| Crystal | Space group | Case | Theory | Remark | Result |
|---|---|---|---|---|---|
| hydroxylated α-cristobalite SiO2(101) (single silanols, 4.9 OH/nm²) | - | band of the C-C stretch of CH bonded to two C (mixed with the bend of CH bonded to two C; the 2nd highest in wavenumber of 4 such; one mode per cell) at the reacting site after the step O-H* + SiPh(OMe)3 → O-SiPh(OMe)2* + MeOH, cell area 1.6 nm² | DFT (PBEsol) | such values missed their lab check in r2SCAN+rVV10; the product may have lower forms | band position (harmonic approximation) 1353 cm⁻¹ |
| BPSG with an atomic ratio B:P:Si = 3:2:14 (modeled as Si28B6P4O75) | - | reaction B-O + HCl → B-Cl + H-O of one molecule with one B-O bond, at one 1.35 Å bond picked for a low product, with the attacked B bonded to 3 O, and the leaving O to 1 B and 1 Si at an angle of 134° to the bond, in the product | r2SCAN+rVV10 | the glass is a bond-switching model; the attacked bond doesn't fully break | Bader atomic charge Q of the attacked boron centre 2.37 e; partial charge (Bader) on the leaving O -1.54 e; Bader charge of the chlorine from the molecule -0.73 e; AIM charge on the hydrogen atom being transferred 0.70 e |
| 2H-MoS2 | P63/mmc | interstitial H | r2SCAN+rVV10 | - | Q_Bader(H), q = +1 0.16 e; Q_Bader(H), q = 0 0.05 e; Q_Bader(H), q = -1 -0.13 e |
| wz-AlN:Mg,Zr with 8.33% Mg and 8.33% Zr as percentages of all cation sites | - | (0001) film, biaxial strain ε = -1%, one quasi-random cation arrangement in an Al40Mg4Zr4N48 cell | r2SCAN meta-GGA | not checked against measurements | c-axis longitudinal speed of sound under open-circuit conditions 10.06 km s⁻¹ |